First-principles data

With PBEsol, we obtain for a neutral Ru-on-Ga antisite in Ru3Ga in P63/mmc (24-atom cell) a density of states within about 0.4 eV of the Fermi energy of 1.222 states/eV per atom.
Calculations on MoTaTe4 in P-6m2 with rev-vdW-DF2 (remark: doubtful: the average over energy may be far from the value at the Fermi level itself, and can even change the other way) yield a density of states within about 0.4 eV of the Fermi energy of 0.445 states/eV per atom.
With PBE, we obtain for zinc-blende GaBi in F-43m a density of states within about 0.4 eV of the Fermi energy of 0.127 states/eV per atom.
Calculations on Cu_Pb in Ni3PbS2Sn in R-3m (1 in every 4 substituted) with rev-vdW-DF2 (remark: doubtful) yield a density of states within about 0.4 eV of the Fermi energy of 0.524 states/eV per atom.
With LDA, we obtain for Si5C in P-6m2 a density of states within about 0.4 eV of the Fermi energy of 0.142 states/eV per atom.
Calculations on neutral V_Ta in a sheet of ordered Ta0.5Nb0.5SSe (36-atom supercell) with PBEsol yield a density of states within about 0.4 eV of the Fermi energy of 0.444 states/eV per atom.
Calculations on La substituting for Y in rock-salt YSb in Fm-3m (1 in 16) with rSCAN yield a density of states within about 0.4 eV of the Fermi energy of 0.117 states/eV per atom.
With PBEsol, we obtain for neutral Pd_Ge in Heusler GeLiPd2 in Fm-3m (32-atom supercell) a density of states within about 0.4 eV of the Fermi energy of 0.441 states/eV per atom.
Calculations on B2Ga4P5Sb in P3m1 with PBE yield a density of states within about 0.4 eV of the Fermi energy of 0.109 states/eV per atom.
With PBEsol, we obtain for Cd_In (4-fold site) in Au4In6K in P-6m2 (8.33% Cd-doped) a density of states within about 0.4 eV of the Fermi energy of 0.349 states/eV per atom.
Calculations on a neutral La-on-Ba antisite in Ba2LaCu2TaO8 in P4/mmm (28-atom cell) with PBE yield a density of states within about 0.4 eV of the Fermi energy of 0.099 states/eV per atom.
With PBE, we obtain for Cu2Ge2La in I4/mmm a density of states within about 0.4 eV of the Fermi energy of 0.281 states/eV per atom.